Calculated properties

According to HISS, near-interfacial O_i defect in an a-ZrO$_2$/a-Al$_2$O$_3$ stack (depth 4.3 Å in amorphous ZrO$_2$ measured from interface 1, bonds to 1 O and 2 Zr in the +2 charge state and to 3 Zr in the -2 state) (remark: one site in one model; a metastable level in HSE06; its depth differs with its charge; the same calculation in HSE06 missed its lab check) has a thermodynamic transition level ε(+1/0) relative to the valence band maximum of amorphous ZrO$_2$ of 1.54 eV and a thermodynamic transition level ε(-1/-2) relative to the valence band maximum of amorphous ZrO$_2$ of 2.06 eV.